Calculated properties

Crystal & Case & Functional & Remark & Shortest Sn–N bond [angstrom] & Longest Sn-N bond distance [angstrom] & Minimum Sn–Cu bond distance to the substrate [angstrom] & d_max(Sn–Cu) to the surface [angstrom] & Vertical position with respect to the top non-H surface atom prior to adsorption [angstrom] \\
\hline
bare Cu(111) & Sn atom (in C6H18N3Sn; bonded to 3 N, and to 3 Cu of the surface) of reacted Sn(NMe2)4 (split into C6H18N3Sn (on Cu) and C2H6N (on Cu)), coverage 0.67 per nm² & r²SCAN+rVV10 & other products may be lower & 2.05 & 2.22 & 2.61 & 2.92 & 2.3 \\